Relaxed structures from a DFT study of B on Al's site at the As core of the perfect 60° dislocation in AlAs (F-43m)

They can include metastable forms and reference structures, such as a clean host or a free molecule. Learned potentials proposed many of the starting structures, and made any amorphous part.

The defect in the dipole's cell (Al287As288B, charge -2), relaxed in r2SCAN:
576
Lattice="18.933 -19.7561 -0.9002 22.6942 19.7561 0.4501 0 0 16.0645" pbc="T T T"
As 24.855 -0.419 -0.255
As 23.023 -3.7 -0.014
Al 18.327 -2.875 -0.029
Al 25.34 -2.853 -0.012
As 20.879 -6.99 0.147
Al 23.191 -6.163 0.119
As 16.089 -3.754 0.067
As 30.356 -3.425 0.124
As 20.665 -16.866 0.205
Al 23.035 -16.033 0.203
As 23.2 -13.563 0.229
Al 25.561 -12.77 0.241
As 25.618 -10.278 0.213
Al 20.933 -9.453 0.212
Al 27.963 -9.434 0.246
As 27.972 -6.918 0.175
Al 16.256 -6.197 0.217
Al 30.311 -5.976 0.225
Al 16.108 -16.06 0.261
As 16.276 -13.599 0.326
Al 18.579 -12.75 0.261
As 18.627 -10.29 0.263
Al 14.057 -9.503 0.386
As 14.003 -7.076 0.39
B 11.584 -3.127 0.399
Al 32.897 -2.747 0.407
As 11.228 -1.041 0.384
As 11.774 -10.328 0.514
As 33.515 -0.34 0.547
Al 9.51 -6.359 0.608
As 40.517 -0.439 0.588
Al 35.929 0.42 0.584
As 7.178 -7.023 0.731
As 9.678 -3.955 0.674
As 36.498 2.843 0.777
Al 5.183 -2.836 0.882
Al 34.467 7.011 0.905
Al 1.243 0.452 1.04
Al 32.153 3.889 0.981
As 32.155 6.306 1.023
As 5.761 -0.417 1.069
Al 8.197 0.33 1.076
As 8.85 2.754 1.136
Al 29.859 10.309 1.119
As 11.327 6.01 1.235
Al 27.571 7.126 1.223
As 13.673 9.452 1.239
As 27.546 9.551 1.226
As 29.914 3.066 1.264
Al 11.35 3.466 1.267
As 25.329 6.188 1.328
Al 13.662 6.931 1.301
As 20.686 9.448 1.335
Al 16.023 10.271 1.304
Al 22.995 10.291 1.311
As 16.097 12.754 1.294
As 23.054 12.754 1.331
Al 18.456 13.566 1.34
Al 25.36 13.62 1.296
As 16.254 2.843 1.439
Al 25.477 3.731 1.416
As 18.413 6.152 1.376
Al 20.726 6.983 1.373
As 18.672 16.028 1.388
As 25.552 16.075 1.368
Al 21.046 16.885 1.402
As 23.221 2.862 1.487
Al 18.567 3.686 1.468
As 14.444 -0.51 1.554
Al 16.683 0.397 1.646
As 21.359 -0.437 1.719
As 28.281 -0.381 1.734
Al 23.63 0.419 1.706
As 19.507 -3.712 2.004
As 26.62 -3.656 2.039
Al 14.869 -2.91 2.014
Al 21.794 -2.876 1.966
As 24.398 -6.977 2.142
Al 19.697 -6.168 2.147
Al 28.971 -2.749 2.072
Al 19.54 -16.033 2.22
Al 22.046 -12.739 2.238
As 22.101 -10.271 2.223
Al 24.433 -9.452 2.213
As 17.416 -7.013 2.226
Al 26.727 -6.128 2.163
As 12.619 -3.765 2.161
As 17.211 -16.898 2.254
As 19.717 -13.572 2.263
As 29.124 -10.32 2.272
Al 17.48 -9.464 2.276
As 31.484 -6.884 2.263
Al 15.173 -12.75 2.351
As 15.195 -10.307 2.382
Al 12.831 -6.209 2.365
Al 33.871 -6.134 2.39
As 34.05 -3.66 2.413
Al 30.189 0.912 2.421
Al 10.629 -9.546 2.541
Al 36.482 -2.864 2.495
As 10.606 -7.142 2.601
As 37.058 -0.444 2.565
Al 39.418 0.421 2.588
Al 8.546 -3.101 2.722
Al 32.702 0.638 2.686
Al 6.072 -6.203 2.759
As 6.213 -3.768 2.835
Al 35.49 3.756 2.817
As 35.58 6.191 2.894
As 2.318 -0.4 3.046
As 33.205 3.032 2.967
Al 31.015 7.101 3.047
As 9.055 -0.72 3.092
Al 4.696 0.449 3.08
As 5.242 2.882 3.111
Al 7.676 3.631 3.141
As 30.996 9.517 3.103
Al 28.783 3.971 3.223
As 7.785 6.124 3.156
As 28.707 6.377 3.218
Al 10.159 6.909 3.225
Al 12.51 10.342 3.227
As 12.668 2.738 3.301
As 14.886 6.133 3.332
Al 24.184 7.008 3.338
As 17.198 9.445 3.323
As 24.133 9.465 3.313
Al 19.529 10.271 3.342
Al 26.418 10.33 3.255
As 19.6 12.739 3.349
As 26.457 12.772 3.286
Al 21.93 13.584 3.347
As 26.63 2.886 3.413
Al 14.997 3.647 3.408
As 21.895 6.16 3.387
Al 17.22 6.968 3.371
As 22.146 16.044 3.405
Al 24.483 16.927 3.387
Al 13.151 0.274 3.457
As 19.772 2.859 3.5
Al 22.059 3.699 3.482
As 17.892 -0.436 3.698
Al 20.167 0.41 3.698
Al 27.057 0.44 3.697
As 24.801 -0.431 3.755
As 23.016 -3.706 4.002
Al 18.29 -2.876 3.975
Al 25.33 -2.857 4.004
Al 23.186 -6.167 4.136
As 16.03 -3.743 4.059
As 30.374 -3.412 4.149
As 20.66 -16.866 4.222
Al 23.033 -16.034 4.221
As 23.2 -13.564 4.246
As 25.619 -10.276 4.231
Al 20.932 -9.452 4.229
As 20.875 -6.99 4.164
As 27.976 -6.913 4.192
Al 16.247 -6.184 4.226
Al 30.318 -5.971 4.245
Al 16.122 -16.055 4.281
As 16.28 -13.596 4.345
Al 25.562 -12.769 4.259
Al 18.582 -12.748 4.279
As 18.626 -10.288 4.281
Al 27.964 -9.431 4.264
Al 11.628 -3.01 4.342
Al 14.049 -9.46 4.387
As 13.977 -7.019 4.372
Al 32.945 -2.762 4.423
As 11.139 -0.627 4.385
As 11.778 -10.307 4.53
Al 9.463 -6.378 4.63
As 33.722 -0.408 4.622
As 40.488 -0.43 4.602
Al 36.05 0.406 4.611
As 7.144 -7.061 4.748
As 9.463 -3.992 4.736
As 36.522 2.843 4.8
Al 5.215 -2.84 4.873
Al 34.477 7.033 4.92
Al 32.147 3.95 5.001
As 32.161 6.356 5.035
As 5.769 -0.422 5.088
Al 8.205 0.337 5.088
Al 1.228 0.451 5.056
Al 29.843 10.278 5.136
As 8.86 2.76 5.15
As 29.864 3.245 5.239
Al 30.328 0.862 5.26
Al 11.362 3.469 5.275
As 11.332 6.016 5.251
As 25.328 6.18 5.343
Al 13.665 6.94 5.318
Al 27.58 7.086 5.264
As 20.687 9.449 5.35
As 13.675 9.459 5.255
As 27.537 9.514 5.254
Al 16.025 10.28 5.321
Al 22.996 10.292 5.326
As 16.094 12.765 5.31
As 23.059 12.754 5.344
Al 25.364 13.625 5.304
Al 25.486 3.725 5.409
As 18.415 6.154 5.392
Al 20.728 6.984 5.388
Al 18.454 13.573 5.356
As 18.666 16.038 5.405
As 25.574 16.077 5.369
Al 21.042 16.89 5.419
As 16.254 2.849 5.455
As 23.228 2.858 5.504
Al 18.567 3.687 5.485
As 14.424 -0.516 5.562
As 21.362 -0.436 5.747
As 28.275 -0.344 5.742
Al 16.666 0.398 5.66
Al 23.635 0.416 5.739
As 19.488 -3.71 6.011
Al 21.78 -2.878 5.977
As 26.62 -3.648 6.052
Al 14.907 -2.91 6.077
Al 28.964 -2.718 6.078
Al 19.543 -16.033 6.24
As 22.101 -10.27 6.24
Al 24.434 -9.451 6.231
As 17.404 -7.006 6.237
As 24.399 -6.974 6.159
Al 19.688 -6.164 6.161
Al 26.729 -6.123 6.179
As 17.215 -16.898 6.278
As 19.718 -13.571 6.281
Al 22.047 -12.739 6.256
As 29.124 -10.321 6.289
Al 17.473 -9.458 6.29
As 31.484 -6.887 6.281
Al 15.165 -12.737 6.36
As 15.183 -10.288 6.386
Al 12.855 -6.255 6.422
Al 33.871 -6.137 6.415
As 12.722 -3.837 6.379
As 34.046 -3.666 6.454
Al 36.48 -2.867 6.52
Al 32.548 0.663 6.535
Al 10.622 -9.544 6.559
As 10.602 -7.139 6.613
As 37.069 -0.45 6.635
Al 39.426 0.42 6.633
Al 6.057 -6.212 6.777
Al 8.464 -3.103 6.788
Al 35.47 3.755 6.821
As 6.15 -3.777 6.875
As 35.576 6.191 6.906
As 33.189 3.018 6.956
As 9.026 -0.731 7.116
As 2.317 -0.404 7.056
Al 4.694 0.442 7.093
As 5.245 2.876 7.124
Al 31.014 7.089 7.078
As 30.991 9.505 7.125
Al 7.678 3.629 7.154
As 7.787 6.123 7.173
Al 10.161 6.909 7.241
Al 12.51 10.342 7.245
As 12.666 2.737 7.316
Al 28.792 3.882 7.315
As 14.886 6.134 7.348
As 28.723 6.309 7.264
As 17.198 9.446 7.337
As 24.127 9.459 7.329
Al 26.406 10.336 7.264
As 26.442 12.773 7.301
As 26.605 2.903 7.441
Al 14.995 3.647 7.425
As 21.89 6.159 7.402
Al 17.221 6.968 7.387
Al 24.179 7.002 7.353
Al 19.53 10.272 7.357
As 19.603 12.739 7.361
Al 21.933 13.584 7.359
As 22.154 16.044 7.413
Al 24.496 16.921 7.393
Al 13.137 0.273 7.468
As 19.772 2.86 7.516
Al 22.06 3.7 7.495
As 17.881 -0.438 7.711
Al 20.153 0.411 7.713
Al 27.109 0.494 7.717
As 24.854 -0.419 7.779
As 23.01 -3.699 8.017
Al 18.315 -2.874 8.011
Al 25.331 -2.855 8.019
As 16.07 -3.743 8.112
As 20.668 -16.869 8.238
Al 23.039 -16.038 8.237
As 25.619 -10.281 8.247
Al 20.928 -9.449 8.243
As 20.87 -6.985 8.178
As 27.972 -6.919 8.208
Al 23.184 -6.162 8.15
As 30.356 -3.425 8.157
Al 16.107 -16.053 8.292
As 23.203 -13.568 8.262
Al 25.564 -12.775 8.277
Al 18.576 -12.746 8.293
As 18.62 -10.284 8.294
Al 27.964 -9.436 8.281
Al 16.252 -6.187 8.251
Al 30.311 -5.976 8.259
As 16.271 -13.589 8.356
Al 14.051 -9.484 8.418
As 13.992 -7.051 8.424
Al 32.898 -2.747 8.44
As 11.122 -0.632 8.392
As 11.771 -10.32 8.544
Al 11.631 -3.011 8.451
Al 9.462 -6.386 8.647
As 40.522 -0.44 8.622
As 33.515 -0.339 8.579
Al 35.929 0.421 8.615
As 7.141 -7.059 8.764
As 9.461 -4.002 8.758
As 36.498 2.844 8.809
Al 5.178 -2.84 8.91
Al 34.466 7.017 8.936
Al 32.153 3.89 9.013
As 5.756 -0.425 9.109
Al 8.194 0.337 9.111
Al 1.25 0.447 9.076
As 32.156 6.308 9.055
As 8.856 2.757 9.168
Al 29.839 10.282 9.151
As 29.914 3.066 9.296
Al 11.36 3.464 9.293
As 11.331 6.012 9.268
Al 13.664 6.938 9.335
Al 27.563 7.113 9.256
As 13.675 9.457 9.273
As 27.528 9.534 9.259
Al 16.026 10.274 9.338
Al 22.993 10.29 9.343
As 16.099 12.757 9.327
Al 25.357 13.617 9.327
Al 25.473 3.724 9.449
As 18.413 6.151 9.409
As 25.322 6.18 9.361
Al 20.726 6.981 9.406
As 20.684 9.447 9.367
As 23.052 12.752 9.362
Al 18.459 13.567 9.373
As 18.679 16.029 9.421
As 25.548 16.071 9.397
Al 21.056 16.884 9.434
As 16.25 2.844 9.471
As 23.217 2.858 9.521
Al 18.565 3.683 9.502
As 14.414 -0.525 9.576
Al 16.658 0.391 9.675
Al 23.626 0.415 9.739
As 21.355 -0.439 9.753
As 28.281 -0.381 9.767
As 19.492 -3.711 10.049
Al 21.783 -2.878 10.001
As 26.618 -3.656 10.068
Al 14.9 -2.917 10.113
Al 28.97 -2.75 10.103
Al 19.54 -16.034 10.25
Al 24.431 -9.453 10.243
As 24.396 -6.977 10.172
Al 19.691 -6.165 10.181
Al 26.726 -6.129 10.194
As 17.211 -16.897 10.283
As 19.716 -13.572 10.292
Al 22.045 -12.739 10.268
As 22.099 -10.271 10.252
As 29.125 -10.327 10.307
Al 17.474 -9.458 10.31
As 17.407 -7.006 10.262
As 31.484 -6.886 10.296
Al 15.17 -12.74 10.382
As 15.187 -10.293 10.418
Al 33.871 -6.135 10.423
As 34.052 -3.661 10.445
Al 12.854 -6.251 10.457
As 12.716 -3.831 10.488
Al 36.485 -2.865 10.526
Al 30.188 0.913 10.455
Al 10.625 -9.544 10.573
As 10.603 -7.139 10.631
As 37.059 -0.444 10.597
Al 39.419 0.421 10.618
Al 32.702 0.639 10.717
Al 6.054 -6.217 10.796
Al 8.458 -3.116 10.802
Al 35.49 3.758 10.848
As 6.143 -3.781 10.897
As 35.579 6.193 10.924
As 33.205 3.033 10.999
As 9.022 -0.747 11.128
As 2.323 -0.404 11.085
Al 4.705 0.438 11.126
As 5.244 2.873 11.145
Al 31.015 7.098 11.081
As 30.993 9.512 11.134
Al 7.678 3.617 11.177
As 7.788 6.113 11.193
As 12.661 2.728 11.336
Al 28.782 3.969 11.256
As 28.706 6.374 11.25
Al 10.162 6.9 11.261
As 24.125 9.459 11.347
Al 12.51 10.34 11.262
Al 26.409 10.321 11.289
As 26.441 12.762 11.322
As 26.629 2.885 11.445
Al 14.989 3.639 11.442
As 14.883 6.127 11.365
As 21.89 6.155 11.421
Al 17.217 6.964 11.404
Al 24.179 7.003 11.371
As 17.196 9.442 11.356
Al 19.528 10.269 11.375
As 19.601 12.737 11.382
Al 21.931 13.582 11.38
As 22.151 16.042 11.44
Al 24.49 16.923 11.425
Al 13.135 0.265 11.486
As 19.766 2.854 11.536
Al 22.054 3.694 11.516
As 17.88 -0.443 11.726
Al 20.157 0.406 11.729
Al 27.057 0.439 11.729
As 24.801 -0.432 11.787
As 23.018 -3.707 12.031
Al 18.293 -2.878 12.041
Al 25.332 -2.857 12.034
As 20.875 -6.991 12.194
As 27.975 -6.915 12.223
Al 23.186 -6.168 12.167
As 16.036 -3.741 12.166
As 30.374 -3.413 12.18
As 20.659 -16.867 12.252
Al 16.122 -16.056 12.31
Al 23.033 -16.034 12.25
As 23.199 -13.564 12.276
Al 25.561 -12.771 12.289
Al 18.581 -12.748 12.309
As 18.625 -10.289 12.309
As 25.619 -10.277 12.261
Al 20.931 -9.453 12.259
Al 27.964 -9.433 12.295
Al 16.251 -6.183 12.273
Al 30.317 -5.972 12.277
As 16.28 -13.597 12.372
Al 14.053 -9.47 12.445
As 11.115 -0.627 12.408
As 13.988 -7.033 12.462
Al 32.945 -2.762 12.453
As 11.779 -10.312 12.559
Al 11.611 -3.009 12.563
As 40.487 -0.43 12.634
Al 36.049 0.406 12.642
Al 9.461 -6.393 12.667
As 33.722 -0.408 12.653
As 7.14 -7.069 12.78
As 9.44 -4.008 12.778
As 36.522 2.843 12.83
Al 5.201 -2.839 12.942
Al 32.147 3.948 13.034
Al 34.477 7.03 12.951
As 5.789 -0.428 13.135
Al 1.227 0.45 13.088
As 32.16 6.354 13.069
Al 8.257 0.292 13.161
As 8.855 2.733 13.19
Al 29.841 10.271 13.168
Al 30.328 0.861 13.294
As 29.864 3.245 13.272
Al 11.349 3.436 13.318
As 11.33 5.994 13.289
Al 27.579 7.082 13.296
As 13.673 9.449 13.289
As 27.534 9.51 13.286
As 16.092 12.76 13.343
Al 25.359 13.621 13.342
Al 25.486 3.724 13.441
As 18.408 6.144 13.425
As 25.326 6.178 13.376
Al 13.66 6.926 13.353
Al 20.721 6.978 13.422
As 20.683 9.443 13.384
Al 16.022 10.274 13.354
Al 22.992 10.288 13.361
As 23.055 12.751 13.38
Al 18.453 13.57 13.389
As 18.666 16.035 13.438
As 25.564 16.074 13.42
As 16.238 2.83 13.49
As 23.228 2.858 13.536
Al 18.554 3.676 13.52
Al 21.042 16.889 13.451
As 14.402 -0.534 13.598
Al 16.65 0.376 13.691
As 21.362 -0.438 13.775
As 28.274 -0.345 13.774
Al 23.634 0.416 13.769
Al 21.797 -2.877 14.012
As 19.514 -3.715 14.052
As 26.623 -3.648 14.082
Al 28.965 -2.718 14.109
As 24.4 -6.974 14.189
Al 19.697 -6.17 14.196
Al 26.73 -6.123 14.209
Al 14.821 -2.926 14.171
As 17.214 -16.898 14.307
Al 19.542 -16.033 14.27
As 19.718 -13.571 14.31
Al 22.046 -12.738 14.285
As 22.102 -10.27 14.269
As 29.123 -10.324 14.32
Al 17.48 -9.466 14.324
Al 24.434 -9.45 14.26
As 17.416 -7.015 14.274
As 31.483 -6.89 14.312
Al 15.17 -12.752 14.394
As 15.194 -10.309 14.426
Al 33.869 -6.139 14.446
Al 12.839 -6.232 14.497
As 34.045 -3.667 14.485
Al 10.625 -9.562 14.59
As 10.606 -7.161 14.642
Al 36.478 -2.868 14.551
Al 32.549 0.661 14.568
As 12.604 -3.807 14.674
As 37.067 -0.45 14.667
Al 39.422 0.42 14.663
Al 6.061 -6.218 14.811
Al 8.48 -3.121 14.838
As 6.167 -3.787 14.932
Al 35.47 3.752 14.853
As 35.576 6.188 14.938
As 33.188 3.016 14.988
As 2.314 -0.402 15.09
Al 4.691 0.447 15.12
Al 31.013 7.088 15.111
As 9.098 -0.783 15.199
As 5.241 2.879 15.156
Al 7.676 3.627 15.185
As 7.785 6.12 15.203
As 30.99 9.503 15.157
Al 28.792 3.882 15.348
As 28.722 6.309 15.297
Al 10.159 6.904 15.27
Al 12.509 10.338 15.276
Al 26.408 10.335 15.297
As 26.445 12.771 15.337
As 12.621 2.648 15.371
As 14.869 6.096 15.381
As 21.89 6.158 15.435
Al 17.206 6.949 15.419
Al 24.18 7.002 15.386
As 17.19 9.431 15.37
As 24.129 9.459 15.363
Al 19.523 10.264 15.39
As 19.598 12.733 15.395
Al 21.928 13.581 15.394
As 22.146 16.042 15.45
Al 24.485 16.923 15.435
Al 13.113 0.17 15.539
As 19.772 2.858 15.548
As 26.605 2.903 15.473
Al 14.963 3.596 15.463
Al 22.059 3.699 15.527
As 17.885 -0.442 15.739
Al 20.156 0.409 15.742
Al 27.11 0.495 15.749
